Computed values

non-polar orthorhombic (Pbcn) HfO2 with uncompensated vacancies on 1.56% of the O sites (stress-free, Hf32O63 cell) was studied in HSE06 on r²SCAN+rVV10 geometries (remark: not checked against measurements), where its top of the occupied states relative to that of the polar Pca2_1 phase, anion-aligned equals 0.07 eV and its anion-aligned conduction band edge, with the polar Pca21 phase's conduction band edge as zero equals 0.17 eV.
Within HSE06 on r²SCAN+rVV10 geometries, (Sc,Nb)-codoped HfO$_{2}$ in the non-polar Pbcn phase, with Sc on 6.25% and Nb on 6.25% of cation sites (stress-free, one quasi-random Hf28Sc2Nb2O64 cell) (remark: not checked against measurements) is found to have a top of the occupied states relative to that of the polar Pca2_1 phase, anion-aligned of -0.37 eV and an anion-aligned conduction band edge, with the polar Pca21 phase's conduction band edge as zero of 0.13 eV.
tetragonal (P42/nmc) HfO2 with Al on 6.25% of the cation sites and compensating vacancies on 1.56% of the O sites, with the dopants filling adjacent cation planes in turn, normal to the polar phase's c axis (stress-free, Hf30Al2O63 cell) was studied in HSE06 on r²SCAN+rVV10 geometries (remark: not checked against measurements; the tetragonal cell is distorted, and is tetragonal only on average), where its top of the occupied states relative to that of the polar Pca2_1 phase, anion-aligned equals -0.03 eV and its anion-aligned conduction band edge, with the polar Pca21 phase's conduction band edge as zero equals 0.08 eV.
Within HSE06 on r²SCAN+rVV10 geometries, cation-anion co-doped m-ZrO$_{2}$ (P21/c), Nb on 3.12% of cation sites, N on 1.56% of anion sites (stress-free, one quasi-random Zr31NbO63N cell) (remark: not checked against measurements) is found to have a top of the occupied states relative to that of the polar Pca2_1 phase, anion-aligned of -0.06 eV and an anion-aligned conduction band edge, with the polar Pca21 phase's conduction band edge as zero of -0.07 eV.
tetragonal (P42/nmc) HfO2 with Sc on 6.25% of the cation sites and F on 3.12% of the anion sites (stress-free, one quasi-random Hf30Sc2O62F2 cell) was studied in HSE06 on r²SCAN+rVV10 geometries (remark: not checked against measurements), where its top of the occupied states relative to that of the polar Pca2_1 phase, anion-aligned equals -0.14 eV and its anion-aligned conduction band edge, with the polar Pca21 phase's conduction band edge as zero equals 0.13 eV.
Within HSE06 on r²SCAN+rVV10 geometries, Mo-doped monoclinic ZrO$_{2}$ (P21/c) with 6.25% of cation sites doped and charge-compensating cation vacancies on 3.12% of cation sites (stress-free, one quasi-random Zr29Mo2O64 cell) (remark: not checked against measurements) is found to have a top of the occupied states relative to that of the polar Pca2_1 phase, anion-aligned of -0.09 eV and an anion-aligned conduction band edge, with the polar Pca21 phase's conduction band edge as zero of -0.08 eV.
Al/Nb-codoped ZrO$_{2}$ in the antipolar Pbca phase, 12.5 cation% Al and 12.5 cation% Nb (stress-free, one quasi-random Zr24Al4Nb4O64 cell) was studied in HSE06 on r²SCAN+rVV10 geometries (remark: not checked against measurements), where its top of the occupied states relative to that of the polar Pca2_1 phase, anion-aligned equals -0.01 eV and its anion-aligned conduction band edge, with the polar Pca21 phase's conduction band edge as zero equals -0.26 eV.
Within HSE06 on r²SCAN+rVV10 geometries, Pbca Hf$_{0.5}$Zr$_{0.5}$O$_{2}$ doped with 6.25% Ge on the cation sublattice plus 3.12% uncompensated vacancies on the O sublattice (stress-free, one quasi-random Hf15Zr15Ge2O62 cell) (remark: not checked against measurements) is found to have a top of the occupied states relative to that of the polar Pca2_1 phase, anion-aligned of -0.03 eV and an anion-aligned conduction band edge, with the polar Pca21 phase's conduction band edge as zero of 0.06 eV.
O-deficient, Co-doped monoclinic ZrO$_{2}$ (P21/c), 9.38% of cation sites holding Co and 4.69% of O sites empty for charge neutrality (stress-free, one quasi-random Zr29Co3O61 cell) was studied in HSE06 on r²SCAN+rVV10 geometries (remark: not checked against measurements), where its top of the occupied states relative to that of the polar Pca2_1 phase, anion-aligned equals -0.04 eV and its anion-aligned conduction band edge, with the polar Pca21 phase's conduction band edge as zero equals -0.07 eV.
Within HSE06 on r²SCAN+rVV10 geometries, O-deficient, Gd-doped monoclinic Hf$_{0.5}$Zr$_{0.5}$O$_{2}$ (P21/c), 6.25% of cation sites holding Gd and 1.56% of O sites empty for charge neutrality (stress-free, one quasi-random Hf15Zr15Gd2O63 cell) (remark: not checked against measurements; 4f levels left out) is found to have a top of the occupied states relative to that of the polar Pca2_1 phase, anion-aligned of 0.05 eV and an anion-aligned conduction band edge, with the polar Pca21 phase's conduction band edge as zero of 0.49 eV.
Within HSE06 on r²SCAN+rVV10 geometries, tetragonal (P42/nmc) HfO$_{2}$:Zn with Zn at a cation-site fraction of 9.38% and compensating V_O at an O-site fraction of 4.69% (stress-free, one quasi-random Hf29Zn3O61 cell) (remark: not checked against measurements; the tetragonal cell is distorted, and is tetragonal only on average) is found to have a top of the occupied states relative to that of the polar Pca2_1 phase, anion-aligned of -0.04 eV and an anion-aligned conduction band edge, with the polar Pca21 phase's conduction band edge as zero of 0.68 eV.
antipolar orthorhombic Pbca ZrO$_{2}$ with a strontium cation fraction of 9.38% and a compensating oxygen-vacancy concentration of 4.69% of O sites (stress-free, one quasi-random Zr29Sr3O61 cell) was studied in HSE06 on r²SCAN+rVV10 geometries (remark: not checked against measurements), where its top of the occupied states relative to that of the polar Pca2_1 phase, anion-aligned equals -0.15 eV and its anion-aligned conduction band edge, with the polar Pca21 phase's conduction band edge as zero equals 0.02 eV.
monoclinic (P21/c) Hf0.5Zr0.5O2 with La on 12.5% of the cation sites, Si on 6.25% of the cation sites and compensating vacancies on 3.12% of the O sites (stress-free, one quasi-random Hf13Zr13La4Si2O62 cell) was studied in HSE06 on r²SCAN+rVV10 geometries (remark: not checked against measurements), where its top of the occupied states relative to that of the polar Pca2_1 phase, anion-aligned equals -0.12 eV and its anion-aligned conduction band edge, with the polar Pca21 phase's conduction band edge as zero equals -0.03 eV.
antipolar orthorhombic Pbca HfO$_{2}$ with a barium cation fraction of 3.12% and a compensating oxygen-vacancy concentration of 1.56% of O sites (stress-free, one quasi-random Hf31BaO63 cell) was studied in HSE06 on r²SCAN+rVV10 geometries (remark: not checked against measurements), where its top of the occupied states relative to that of the polar Pca2_1 phase, anion-aligned equals -0.09 eV and its anion-aligned conduction band edge, with the polar Pca21 phase's conduction band edge as zero equals 0.17 eV.
Within HSE06 on r²SCAN+rVV10 geometries, tetragonal (P42/nmc) Hf0.5Zr0.5O2 with Si on 6.25% of the cation sites and uncompensated vacancies on 3.12% of the O sites (stress-free, one quasi-random Hf15Zr15Si2O62 cell) (remark: not checked against measurements; the polar phase is strongly distorted; the tetragonal cell is distorted, and is tetragonal only on average) is found to have a top of the occupied states relative to that of the polar Pca2_1 phase, anion-aligned of 0.36 eV and an anion-aligned conduction band edge, with the polar Pca21 phase's conduction band edge as zero of -0.06 eV.
Sc/Nb-codoped HfO$_{2}$ in the antipolar Pbca phase, 3.12 cation% Sc and 3.12 cation% Nb (stress-free, one quasi-random Hf30ScNbO64 cell) was studied in HSE06 on r²SCAN+rVV10 geometries (remark: not checked against measurements), where its top of the occupied states relative to that of the polar Pca2_1 phase, anion-aligned equals -0.13 eV and its anion-aligned conduction band edge, with the polar Pca21 phase's conduction band edge as zero equals -0.04 eV.